## interstitial H in non-crystalline Sn-Zn oxide of metal ratio Sn:Zn = 1:2, charge -1, H bonded to an O whose neighbours are Zn at 2.07 Å, Zn at 2.11 Å, Sn at 2.25 Å, next O at 2.26 Å from the H
r2SCAN results
remark: a learned potential made the glass; this method's wavenumbers just missed their lab check
O-H stretching frequency in the harmonic approximation: 3688 cm-1
r(O–H): 0.969 Å
net Bader charge of H: 0.57 e

## hydrogen interstitial (H_i) in a-In-Sn-Zn-O with In:Sn:Zn = 4:1:1, in charge state +1, bonded as H–O(In)2 with O–In distances 2.13, 2.17 Å, next O 1.72 Å from H
r2SCAN results
remark: a learned potential made the glass; this method's wavenumbers just missed their lab check
O-H stretching frequency in the harmonic approximation: 3310 cm-1
r(O–H): 0.984 Å
net Bader charge of H: 0.60 e

## hydrogen interstitial (H_i) in a-In-Ga-Mg-O with In:Ga:Mg = 1:1:1, +1 charge state, OH with O bonded to Mg (2.00 Å) and In×2 (2.19/2.64 Å), d(H···O) = 1.61 Å to the next O
r2SCAN results
remark: a learned potential made the glass; this method's wavenumbers just missed their lab check
O-H stretching frequency in the harmonic approximation: 2982 cm-1
r(O–H): 1.001 Å
net Bader charge of H: 0.61 e